Simulation summary

r2SCAN meta-GGA run on CdZnSeS(11-20) surface [R3m], top layer CdZnSeS, then CdZnSeS finished: average surface stress (f_xx + f_yy)/2 (positive in tension) = 0.6 N/m